{"compound": "O vacancy with 2 La in place of 2 Hf beside it near the interface of monoclinic HfO2(001) on amorphous SiO2", "system": "0.7 Å into the monoclinic HfO2 from interface 1", "method": "r²SCAN", "remark": "one site in one model; the same calculation in HSE06 missed its lab check", "transition level above valence band of monoclinic HfO2 (0/-1) [eV]": 4.45}